DFT results

Formula; Space group; Theory; Mean bond length between the Bi site and its 6 nearest neighbours [Å]
Y4SnBiS2 (yttrium tin bismuth sulfide); P2/m; DFT (r2SCAN); 3.062
Y3ScBi4O12 (yttrium scandium bismuth oxide); Pm; hybrid DFT (HSE06); 2.415
Pb2BiNbO6 (lead bismuth niobium oxide); C2/m; DFT (r2SCAN); 2.362
BiTaO4 (bismuth tantalum oxide); P2/c; DFT (r2SCAN); 2.374
Pb4BiSbBr2; P2/m; DFT (r2SCAN); 3.181